PBE+D3(BJ) run on SnNbS₂Se₂ (space group P3m1, #156) finished: bulk elastic modulus = 40 GPa
PBE run on Mn2SbPb (space group P-6m2) finished: N(E) within ~0.2 eV of E_F = 0.539 states/eV per atom, average band velocity magnitude at E_F = 4.904 10⁵ m/s, spin polarization near the Fermi level = -10.79 %, largest single-site spin moment (m_max) = 3.323 μB